Simulation summary

* (-111)-oriented monoclinic ZrO2 after surface hydroxylation (4.5 × 10¹⁴ OH/cm² in bridging sites), C atom (in C12H33HfN4; bonded to 2 H, N and C; one of 4 alike) of reacted Hf(NEtMe)4 (turned into C12H33HfN4 (with H from the slab, on O and Zr)), θ = 0.75 nm⁻²: PBEsol ΔSCF on r2SCAN+rVV10 geometries (remark: its lab check passed, but had no case like this; other products may be lower) C 1s XPS binding energy referred to the vacuum level of the surface before adsorption and calibrated to a single measured peak 290.39 eV
* disordered RuO2 layer on Ru(0001), with 3.8 OH per nm² (a model of ruthenium's native oxide), reaction O-H* + WF6 → O-WF5* + HF, 1.57 nm² cell: r2SCAN+rVV10 (remark: one patch of a glass that a learned potential made; other bonds change too) interatomic distance across the newly formed W–O bond in the relaxed product 1.82 Å
* gas-phase PO2F fragmenting into POF and atomic oxygen: CCSD(T)//ωB97X-D3(BJ) (remark: not checked against measurements) bond strength (BDE, 0 K) 4.66 eV
* OH-terminated amorphous Al2O3 (7.2 OH nm⁻²), reaction [C2H3O2]* + Mo(cht)(CO)3 → [C2H3O2]Mo(cht)(CO)2* + CO (Mo(cht)(CO)3 = tricarbonyl(cycloheptatriene)molybdenum) at a full inhibitor layer of acetic acid (bound by AcOH + OH* → C2H3O2* + H2O; 5.4 per nm²), less one molecule per cell,, supercell area of 1.11 nm²: ωB97M-V//r2SCAN+rVV10 (remark: not checked against measurements; from a constrained structure, not a true saddle; one patch of a glass that a learned potential made; the reference layer relaxed to a lower form; the slab has a lower form) transition-state energy referenced to the reactants at infinite separation 0.78 eV, energy barrier with respect to the adsorbed state 1.76 eV